Calculated properties

## hexagonal boron nitride, antisite N on the B sublattice adjacent to a B vacancy (N_B–V_B), at the measured lattice, charge +1, spin 1, about C2v symmetry, nucleus: B with 3 N at 1.43 to 1.47 Å, 2.51 Å from the atom with the most spin, mean of 2 alike
HSE06 results
remark: in a test radical the isotropic part was over 25% off the all-electron value
smallest-magnitude principal value of the ¹¹B hyperfine tensor: -0.52 MHz
¹¹B principal hyperfine component A2 (intermediate in magnitude): -1.04 MHz
largest-magnitude principal value of A(¹¹B): -2.37 MHz
core-polarization contribution to the ¹¹B isotropic hyperfine coupling constant: -0.60 MHz